{"formula": "Sc(10-10) surface", "sg": "P6_3/mmc", "case": "surface relaxed with 1×1 periodicity, 17.3 Å slab terminated at a 1.92 Å interplanar gap, Sc lying 1.00 Å inward of the highest surface atom", "xc": "DFT-r2SCAN", "remark": "a lower, probably false magnetic state was set aside", "outward displacement from the bulk site [Å]": -0.13, "lateral displacement from the bulk site [Å]": 0.00, "shortest Sc-Sc distance [Å]": 3.122}
{"formula": "MoSi2", "sg": "P6222", "case": "(0001) surface, C40 structure, 19.7 Å slab, relaxed in the 1×1 cell, cut between atomic planes 2.19 Å apart, with Mo and Si outermost on both sides, for the Mo atom 0.20 Å below the outermost atom", "xc": "DFT-r2SCAN", "remark": "treated as a metal, though r2SCAN gives it a small gap", "outward displacement from the bulk site [Å]": -0.17, "lateral displacement from the bulk site [Å]": 0.00, "Bader charge [e]": 0.15, "shortest Mo-Si distance [Å]": 2.436}
{"formula": "tantalum nitride (TaN)", "sg": "P-6m2", "case": "(10-11) surface plane, WC-type structure, 17.2 Å slab relaxed in a 1×1 surface cell, cleaved between planes 1.59 Å apart, Ta-terminated on one side and N-terminated on the other, on the N-terminated face, for the Ta atom 0.26 Å below the topmost atom", "xc": "DFT-r2SCAN", "remark": "r2SCAN probably overstates the clean faces' magnetism", "outward displacement from the bulk site [Å]": -0.02, "lateral displacement from the bulk site [Å]": 0.07, "Bader charge [e]": 1.73, "shortest Ta-N distance [Å]": 2.072, "atomic magnetic moment [μB]": 0.00}
{"formula": "Ir", "sg": "Fm-3m", "case": "kink in the close-packed A ledge with a square microfacet on the (111) surface plane, for the iridium atom coordinated by 6 atoms within 3.25 Å, (15 13 23) vicinal face without reconstruction, 12.2 Å kink spacing, 8.9 Å terrace width", "xc": "DFT-PBEsol", "outward displacement from the bulk site (normal to the vicinal surface) [Å]": -0.17, "mean change in its bond lengths from the bulk [%]": -3.4, "centre of its occupied d states (relative to the Fermi level) [eV]": -2.78}
{"formula": "Co", "sg": "P6_3/mmc", "case": "step along the [1-210] direction, of the type produced by an offcut toward (10-10), on the (10-11)-oriented surface, vicinal surface: (40-43), unreconstructed, step height: one layer, terrace width: 17.0 Å, terrace termination: short d12, edge termination: lowest PBEsol energy, min. CN: 8 (Co), site average: Co atoms with CN 8, r_cut = 2.92 Å", "xc": "DFT-PBEsol", "outward displacement from the bulk site (normal to the vicinal surface) [Å]": -0.07, "mean change in its bond lengths from the bulk [%]": -1.0, "centre of its occupied d states (relative to the Fermi level) [eV]": -2.02, "atomic magnetic moment [μB]": 1.76}
{"formula": "SiO2(11-20) surface", "sg": "P3_121", "case": "α-quartz structure, 17.2 Å slab, relaxed in the 1×1 cell, a corrugated cut whose sides interlock by 1.41 Å, with O outermost on both sides, on one of the slab's two faces, for the outermost O atom", "xc": "DFT-r2SCAN", "remark": "may depend on the slab's thickness; the slab may have begun to change phase, so it may depend on the thickness; the clean faces are a reconstruction, which may need heat to form", "outward displacement from the bulk site (the lower of its 2 distinct values) [Å]": -1.23, "outward displacement from the bulk site (the higher of its 2 distinct values) [Å]": -0.76, "lateral displacement from the bulk site (the lower of its 2 distinct values) [Å]": 1.77, "lateral displacement from the bulk site (the higher of its 2 distinct values) [Å]": 2.23, "Bader charge (the lower of its 2 distinct values) [e]": -1.60, "Bader charge (the higher of its 2 distinct values) [e]": -1.59}